With hybrid DFT (HSE06), we obtain for a missing oxygen atom (VO) in monoclinic Ga2O3 (on the O site with 4 Ga neighbours at a mean 2.01 Å, net spin 0 μB at charge +2 and 1 μB at charge +1, in a metastable form at charge +1) (remark: one charge is never the lowest (negative U); the host also self-traps holes; such energies were too low in their lab check) an Eem for hole capture at q = +1 (vertical, if radiative) of 2.85 eV.

Calculations on a beryllium substitutional (BeSi) in diamond cubic Si (net spin 1 μB at charge -1 and 0 μB at charge -2) with DD-r2SCAN (remark: such values missed their lab check) yield a vertical PL energy, conduction band electron captured by the defect at q = -1 of 0.58 eV and an E_abs for hole photoemission to the valence band from q = -1 (vertical) of 0.57 eV.